Calculated properties

[DFT (r2SCAN)] NiPtCu₈ (#83), +1.6% biaxial strain in the (001) plane: out-of-plane strain ε⊥ for the (001) orientation = -2.419 %
[DFT (r2SCAN)] SrCaHg₂Sn₂ (#156) (remark: without LO-TO splitting): highest phonon wavenumber at q = 0 (without LO–TO splitting) = 173 cm⁻¹
[WC] Sc₂InYN₄ (#10): harmonic average of the effective mass of holes over crystal directions = 0.402 m_0
[rVV10] Bi4Te3S3 (Pmn21): isotropic aggregate VS = 1.041 km s⁻¹, Debye temperature derived from elastic moduli = 109.2 K
[DFT (r2SCAN)] BaPtAl₂ (#160): phonon-limited basal-plane resistivity at 300 K = 50.33 μΩ·cm, phonon-limited electrical resistivity ρc at 300 K = 158.1 μΩ·cm, electron-phonon coupling constant λ = 1.178, electron mean free path at 300 K = 4.204 nm
[rMS-RPBEl] BeO2 (Pa-3), +1% biaxial strain in the (001) plane: atomic volume = 6.8 Å3/atom
[rVV10] BaO₄ (#10): atomic volume = 15.7 Å3/atom
[DFT (LDA)] germanium(II) oxide (GeO) (#44), at 2 GPa: atomic volume = 16.4 Å3/atom
[PET-OMat-S (machine-learned potential)] Ba₂ZrS₂Te₂ (#139) (remark: without LO-TO splitting): highest phonon wavenumber at q = 0 (without LO–TO splitting) = 289 cm⁻¹
[r2SCAN+rVV10] Hf2S3Te (P3m1): cell parameter a = 3.705 Å, unit-cell parameter c = 12.29 Å, density = 6.601 g/cm³, mean NN distance = 2.598 Å
[hybrid DFT (HSE06)] Pd₃Au (#139), -1.5% biaxial strain in the (100) plane (remark: without LO-TO splitting): highest phonon wavenumber at q = 0 (without LO–TO splitting) = 194 cm⁻¹
[DFT-PBEsol] CuAl₃P₂Se₂ (#115): harmonic average of the effective mass of holes over crystal directions = 0.510 m_0, Voigt–Reuss–Hill shear modulus = 35.50 GPa, Young's modulus (Voigt–Reuss–Hill average) = 92.68 GPa, stiffness matrix element C11 = 137.1 GPa, stiffness matrix element C12 = 38.50 GPa
[DFT-PBEsol] LaTiPd₂ (#123): atomic volume = 18.9 Å3/atom
[hybrid DFT (HSE06)] Sn5Si3 (Cm) (remark: without LO-TO splitting): highest phonon wavenumber at q = 0 (without LO–TO splitting) = 354 cm⁻¹
[DFT (r2SCAN)] TiNb2Al9 (Fmmm), at 5 GPa (remark: without LO-TO splitting): highest phonon wavenumber at q = 0 (without LO–TO splitting) = 407 cm⁻¹
[HSE06+BSE] PH₂F₃ (#63), at 2 GPa: lowest direct exciton binding energy = 2.842 eV, photon energy of the first optically allowed exciton resonance = 5.694 eV, n_BSE(589 nm) = 1.533
[HSE06+D3] Hf₂PtS₆ (#164), -1% uniaxial strain along [11-20]: strain averaged over the two transverse directions = 0.240 %
[DFT-PBEsol] InGa₄P₂Bi₃ (#119): density of states within about 0.2 eV of the Fermi energy = 0.101 states/eV per atom
[MS-B86bl] CaSn₂Sb (#123), -4.5% biaxial strain in the (001) plane: atomic volume = 26.2 Å3/atom
[hybrid DFT (HSE06)] MgCd3SeTe3 (Pm), on the lattice of MgCd3STe3: calculated minimum direct band gap = 1.573 eV
[RPA@r2SCAN] RuB (Immm): relative energy E_rel (reference: P6̄m2 structure) = 15.75 meV/atom
[DFT (r2SCAN)] MgCu₂GeTe₄ (#121): calculated minimum direct band gap = 0.384 eV
[hybrid DFT (HSE06)] yttrium disilicide (YSi₂) (#191) (remark: without LO-TO splitting): highest phonon wavenumber at q = 0 (without LO–TO splitting) = 401 cm⁻¹
[DFT-PBEsol] Fr₂MnI₄Cl₂ (#139): Voigt–Reuss–Hill shear modulus = 5.77 GPa, Young's modulus (Voigt–Reuss–Hill average) = 14.85 GPa, highest zone-center phonon frequency of the computed cell = 345.5 cm⁻¹, largest local spin magnetic moment μ_spin = 3.084 Bohr magnetons, Voigt-Reuss-Hill Poisson ratio ν_VRH = 0.287, longitudinal wave speed cL in a polycrystal = 1.907 km s⁻¹
[DFT (r2SCAN)] Sr₂CaInN (#123): ρλ product along [001] = 17.02 10⁻¹⁶ Ω m²
[DFT-PBEsol] InGaPSb (#156), -3% biaxial strain in the (0001) plane, other dimensions held: density of states within about 0.2 eV of the Fermi energy = 0.221 states/eV per atom, ⟨vF⟩ = 3.968 10⁵ m/s, energy difference ΔE with respect to the unstrained lattice = 18.74 meV/atom, average in-plane stress (σxx + σyy)/2 (tensile > 0) = -3.834 GPa
[MS-B86bl] TiSi₃C₄ (#156), +1.6% uniaxial strain along [0001]: atomic volume = 11.3 Å3/atom
[M08-HX] CdZn₃SeTe₃ (#38), +1% biaxial strain in the (010) plane: calculated minimum direct band gap = 4.144 eV
[DFT (r2SCAN)] chromium disilicide (CrSi₂) (#70), +3% biaxial strain in the (001) plane: calculated electronic band gap = 0.23 eV [experiment: unstrained CrSi2 (C40, P6222): band gap = 0.35 eV (thermal gap, resistivity and Hall effect)]
[r2SCAN0] ordered In₀.₄Al₀.₆As (#119): calculated minimum direct band gap = 2.635 eV
[DFT (r2SCAN)] SrHfF₆ (#225), started as R-3: calculated minimum direct band gap = 8.052 eV
[DFT (r2SCAN)] LaRu2SiAs (I4mm), at 4 GPa: atomic volume = 17.7 Å3/atom